Crystal  Case  Functional  Remark  Defect-induced Ta 4f BE shift in the initial-state approximation (one atom, 3.3 Å from the defect center) [eV]  Defect-induced O 1s BE shift in the initial-state approximation (one atom, 3.4 Å from the defect center) [eV]  Defect-induced Ta 4f BE shift in the initial-state approximation (one atom, 3.5 Å from the defect center) [eV]  Defect-induced Hf 4f BE shift in the initial-state approximation (one atom, 3.5 Å from the defect center) [eV]  Initial-state contribution to the defect-induced O 1s binding-energy shift ΔE_B of an individual atom 3.6 Å from the defect center (algebraically lower of 2 distinct shifts at that distance) [eV]  Initial-state O 1s core-level shift (CLS) in binding energy due to the defect for a single atom at 3.6 Å from its centre (higher in value of 2 inequivalent sites there) [eV]
amorphous HfO2 between TaN(001) electrodes with 4.8 more O per nm²  Si on Hf's site (3.0 Å into the amorphous HfO2 from the electrode's outer plane; nearest its centre are Si at 0.0 Å, O at 1.6 Å and O at 1.6 Å) in a stack  PBEsol on r2SCAN geometries  atoms' shifts narrowly missed their lab check; one small model of the interface; the stack has a lower, rebuilt form; includes a wider rearrangement of the stack  0.02  -0.35  0.08  0.66  -0.41  -0.04